First-principles data

Formula & Symmetry & System & Theory & Remark & Substitution energy E$_{sub}$ [eV] \\
\hline
Sb$_2$AsS$_2$ & No. 12 & substitutional Pt impurity at the Sb site (Pt$_{\mathrm{Sb}}$) (3-fold site), substituted fraction x = 1/12 & MS-B86bl & doubtful: it includes the strain energy of another functional's geometry & 0.89 \\
AlGa$_3$In$_2$N$_6$ & No. 146 & substitutional P impurity at the N site (P$_{\mathrm{N}}$) (site 4 of 4), substituted fraction x = 1/12 & TM & doubtful: it includes the strain energy of another functional's geometry & 1.24 \\
stannite copper zinc germanium sulfide & - & substitutional B impurity at the Ge site (B$_{\mathrm{Ge}}$), substituted fraction x = 1/4 & WC & doubtful: it includes the strain energy of another functional's geometry & 0.06 \\
CaMo2Ge2C & P4/mmm & N substituting for C, 1 in 4 & PBEsol & - & -1.30 \\
Sn4Ge2S3Te3 & Pm & Bi substituting for Te (next to 6 Sn), 1 in 6 & r2SCAN & - & 1.03 \\
Pb2AlNbO6 & Fm-3m & Sn substituting for Pb, 1 in 8 & r2SCAN & doubtful: the cell isn't fully relaxed & 0.61 \\
Ba3Au4Al4 & I-42m & Sr substituting for Ba, 1 in 9 & PET-OMat-S (machine-learned potential) & - & -0.14 \\
Al$_2$CuAg & No. 156 & substitutional Ga impurity at the Al site (Ga$_{\mathrm{Al}}$) (next to 3 Ag and 9 Al), substituted fraction x = 1/18 & PBEsol & - & 0.09 \\
Nb3Al5 & P4/mmm & Pb substituting for Al (next to 6 Al and 6 Nb), 1 in 20 & r²SCAN+SOC & - & 2.19 \\
L1₂-ordered AgPt$_3$ & - & substitutional Sn impurity at the Ag site (Sn$_{\mathrm{Ag}}$), substituted fraction x = 1/8 & AM05 & doubtful: it includes the strain energy of another functional's geometry & -1.46 \\
Ba2Sr2Ca3 & R-3m & La substituting for Ca (next to 3 Ba, 1 Ca and 4 Sr), 1 in 12 & r2SCAN & - & 0.46 \\
Si$_{11}$C$_3$ & No. 8 & substitutional Sn impurity at the Si site (Sn$_{\mathrm{Si}}$) (site 7 of 11), substituted fraction x = 1/33 & HSE06 & doubtful: it includes the strain energy of another functional's geometry & 1.70 \\
ZnNi$_4$O$_8$ & No. 166 & substitutional Ir impurity at the Ni site (Ir$_{\mathrm{Ni}}$) (site 1 of 2), substituted fraction x = 1/8 & r2SCAN & not the ground state; doubtful: the cells may differ in a second way, such as a distortion that only some of them made, so their differences needn't come from the stated change & 0.96 \\
Sr$_2$SbBr & No. 166 & substitutional Sn impurity at the Sb site (Sn$_{\mathrm{Sb}}$), substituted fraction x = 1/7 & PBEsol & - & 1.87 \\
AlWNb$_2$C$_2$ & No. 156 & substitutional Cr impurity at the W site (Cr$_{\mathrm{W}}$) (3-fold site), substituted fraction x = 1/8 & r²SCAN+rVV10 & doubtful: the cells may differ in a second way, such as a distortion that only some of them made, so their differences needn't come from the stated change & 0.09 \\
TiInNaF$_6$ & No. 149 & substitutional O impurity at the F site (O$_{\mathrm{F}}$), substituted fraction x = 1/18 & SevenNet-0 (machine-learned potential) & - & 1.25 \\
wolframite-type indium vanadate & - & substitutional Y impurity at the In site (Y$_{\mathrm{In}}$), substituted fraction x = 1/4 & r2SCAN & - & -5.56 \\
Zn$_2$Pd$_2$Ca & No. 127 & substitutional In impurity at the Pd site (In$_{\mathrm{Pd}}$), substituted fraction x = 1/12 & PET-OMat-S (machine-learned potential) & - & 1.42 \\
Al$_2$MnSi & No. 194 & substitutional Zn impurity at the Al site (Zn$_{\mathrm{Al}}$), substituted fraction x = 1/16 & MACE-MPA-0 (machine-learned potential) & - & 0.42 \\
C14 Laves phase Na2Ba & P63/mmc & In substituting for Na (site 1 of 2), 1 in 24 & r2SCAN & - & -0.76 \\
Fe9CoPt2 & P4/mmm & Zn substituting for Fe (site 1 of 4), 1 in 18 & PBEsol & - & -0.22 \\
YB4 & P4/mbm & Lu substituting for Y, 1 in 8 & LDA & doubtful: it includes the strain energy of another functional's geometry & 0.41 \\
magnesium heptaboride & No. 12 & substitutional Lu impurity at the Mg site (Lu$_{\mathrm{Mg}}$) (2-fold site), substituted fraction x = 1/8 & r²SCAN+SOC & doubtful: it includes the strain energy of another functional's geometry & -1.09 \\
fcc silver & - & Al on a lattice site (Al$_{\mathrm{Ag}}$), substituted fraction x = 1/27 & HSE06 & - & -0.16 \\